Computed values

CaCN2 (calcium carbodiimide) (R-3m) was studied in r2SCAN meta-GGA, where its formation enthalpy equals -1.02 eV per atom. In experiments on it, the formation enthalpy is -83.8 kcal/mol, or -0.908 eV/atom (298 K).